First-principles data

InN (P63mc), wurtzite structure, in shear on (10-10) along [-12-10], other stresses relaxed; r2SCAN meta-GGA; strain normal to the plane (at 1.4% shear strain) 0.0 %; strain normal to the plane (at 3.5% shear strain) 0.1 %; strain normal to the plane (at 7% shear strain) 0.4 %; strain normal to the plane (at 10.5% shear strain) 0.8 %; strain normal to the plane (at 14% shear strain) 1.2 %; strain normal to the plane (at 17.5% shear strain) 1.8 %
ZrC (Fm-3m), in shear on (110) along [1-10], other stresses relaxed; r2SCAN meta-GGA (remark: past the first instability in r2SCAN); strain normal to the plane (at 35% shear strain) 12.4 %
Co (Fm-3m), in shear on (111) along [11-2], other stresses relaxed; DFT (PBEsol) (remark: past the first instability in PBEsol); strain normal to the plane (at 10.5% shear strain) 0.3 %; strain normal to the plane (at 12.2% shear strain) 0.3 %; strain normal to the plane (at 14% shear strain) 0.3 %; strain normal to the plane (at 15.7% shear strain) 0.4 %; strain normal to the plane (at 17.5% shear strain) 0.4 %; strain normal to the plane (at 21% shear strain) 0.4 %
niobium disilicide (NbSi2) (P6222), C40-type, sheared along [0001] on the (11-20) plane, remaining stresses relaxed to zero; r2SCAN meta-GGA; strain normal to the plane (at 1.4% shear strain) 0.0 %; strain normal to the plane (at 3.5% shear strain) 0.0 %; strain normal to the plane (at 7% shear strain) 0.2 %; strain normal to the plane (at 10.5% shear strain) 0.4 %; strain normal to the plane (at 14% shear strain) 0.8 %; strain normal to the plane (at 17.5% shear strain) 1.2 %
Ru (Fm-3m), in shear on (111) along [1-10], other stresses relaxed; r2SCAN meta-GGA; strain normal to the plane (at 1.4% shear strain) 0.0 %; strain normal to the plane (at 3.5% shear strain) 0.1 %; strain normal to the plane (at 7% shear strain) 0.2 %
magnesium difluoride (MgF2) (P42/mnm), rutile type, shear system (001)[010], other stress components held at zero; r2SCAN meta-GGA; strain normal to the plane (at 1.4% shear strain) 0.0 %; strain normal to the plane (at 3.5% shear strain) 0.0 %; strain normal to the plane (at 7% shear strain) -0.1 %; strain normal to the plane (at 10.5% shear strain) -0.2 %; strain normal to the plane (at 14% shear strain) -0.3 %; strain normal to the plane (at 17.5% shear strain) -0.5 %
tungsten(IV) sulfide (WS2) (P63/mmc), 2H phase, sheared along [-12-10] on (10-10), remaining stresses zero; r²SCAN+rVV10; strain normal to the plane (at 1.4% shear strain) 0.0 %; strain normal to the plane (at 3.5% shear strain) 0.1 %; strain normal to the plane (at 7% shear strain) 0.5 %; strain normal to the plane (at 10.5% shear strain) 1.1 %
Rh2 Si1 (Pnma), structure type Co2Si, b < a < c, shear plane (010), shear direction [100], all other σij = 0; r2SCAN meta-GGA; strain normal to the plane (at 15.8% shear strain) 4.7 %; strain normal to the plane (at 17.5% shear strain) 5.8 %